{"compound": "ScGaSb2S6", "space_group": "Pm, monoclinic", "method": "AM05", "calculated lowest direct band-gap energy E_dir [eV]": 0.885}